DFT results

Within vdW-DF2, tetragonal VMn2Si (P4/mmm, No. 123) (-1.5% biaxial strain parallel to (001)) is found to have a net magnetization of 0.22 μB/atom.